DFT results

Crystal; Symmetry; System; measured; Method; Conduction band minimum below the vacuum level [eV]
monoclinic GeTe6Ti; C2/m; (40-1) face, Te termination above half a layer of Te, Te, half a layer of Te and Te, from the bulk band edges; -; HSE; 4.38
wurtzite TeZn; P63mc; (10-10) face, TeZn termination above TeZn, from the bulk band edges; TeZn (F-43m): electron affinity 3.5 eV (300 K); HSE; 3.26
tetragonal Cu2BeSnSe4 (copper beryllium tin selenide); I-4; (110) face, Se termination above CuSn, from the bulk band edges; -; HSE; 4.31
rhombohedral HgP2 (mercury phosphide); R3m; (0001) face, Hg termination above P, from the bulk band edges; -; HSE; 4.07
monoclinic Ca3Al2TiO8 (calcium aluminum titanium oxide); P21; (001) face, Ca2O2 termination above 2 O, from the bulk band edges; -; HSE; 0.64
Ba3Si4; P42/mnm; (100) surface, ending in Si over 3 Si, Ba and 4 Ba, from the bulk band edges; -; HSE; 3.64
monoclinic Ag2BaS2Se2Sn; C2; (100) face, Ag termination above SeS, from the bulk band edges; -; r2SCAN+rVV10; 4.11
α-GdKO8W2; -; (110) face, 3 O termination above W2O2, from the bulk band edges; -; r²SCAN; 2.79
Rb2NaMoF6; Fm-3m; (110) surface, ending in 2 F over Rb2NaMoF2, from the bulk band edges; -; r2SCAN+U; 1.25
double perovskite O6SbSr2Y; -; (010) face, O termination above O and SrO, from the bulk band edges; -; HSE; 1.59
tetragonal RbAuO (rubidium gold oxide); I4/mmm; (001) face, RbAuO termination above RbAuO, from the bulk band edges; -; r²SCAN; 2.10
ZnSO4·H2O; C2/c; (010) surface, ending in half a plane of Zn over 2 O, from the bulk band edges; -; HSE; 2.61
Sn2TeSe3; Pm; (20-1) surface, ending in Se over Sn and Se, from the bulk band edges; -; r2SCAN+rVV10; 5.56
tetragonal Ag2BGaSe4; I-4; (101) face, Ag termination above Se and Ag, from the bulk band edges; -; r²SCAN; 3.88
γ-In2Se3; -; (10-10) face, Se termination above half a layer of Se, 2 In, half a layer of Se and Se, from the bulk band edges; In2Se3 (α): electron affinity 3.6 eV (nanostructure, 57 nm thick nanosheet); HSE; 4.03
hexagonal La3AlTiS7 (lanthanum aluminum titanium sulfide); P63; (10-10) face, S termination above S and La, from the bulk band edges; -; HSE; 3.45
orthorhombic BaBiIO2; Cmcm; (010) face, half a layer of I termination above Ba and Bi, from the bulk band edges; -; r²SCAN; 3.25
monoclinic O6Si2Sn; C2/c; (110) face, O termination above SnO, from the bulk band edges; -; r²SCAN; 3.64
BaAg6F12; R-3m; (10-11) surface, ending in Ag (out of AgF2) over 2 F (out of AgF2) and 2 F, from the bulk band edges; -; HSE; 6.97
Sr2P4O12·6H2O; P-1; (100) surface, ending in OH2 (out of PO3H2) over Sr, O, 2 O, PO2 (out of PO3H2) and H, from the bulk band edges; -; HSE; 0.72
cubic BC4CuN4; P-43m; (110) face, N termination above C, from the bulk band edges; -; HSE; 3.45
1:2 ordered perovskite Ba3CaNb2O9; -; (01-12) face, half a layer of O termination above BaNb, from the bulk band edges; -; HSE; 1.94
trigonal CdZnSe2 (cadmium zinc selenide); P3m1; (11-20) face, CdZnSe2 termination above CdZnSe2, from the bulk band edges; -; HSE; 4.33
trigonal Cd2SSe; P3m1; (10-10) face, CdSe termination above CdS, from the bulk band edges; -; r2SCAN+rVV10; 4.94